DFT results

| Crystal | System | Functional | Remark | Passivation reaction energy (negative if exothermic) exchanging atoms with hcp Mg and hcp Hf (Fermi level at mid-gap of amorphous HfO2) [eV] |
|---|---|---|---|---|
| O vacancy with Mg in place of Hf beside it near the interface of amorphous HfO2 on amorphous SiO2 | a-HfO2 side of interface 1, d = 1.2 Å | HISS | one site in one model; a nearby site is lower; a lower state of another sort isn't counted; a lower structure may be missing; a hybrid's energy for a metal is a doubtful reference; not checked against measurements | 2.33 |